First-principles data

formula, space group, system, functional, remark, DOS near EF (about ±0.2 eV) [states/eV per atom]
NbGa, Cmcm, -0.5% biaxial strain in the (010) plane, TM, "doubtful: the average over energy may be far from the value at the Fermi level itself, and can even change the other way", 0.266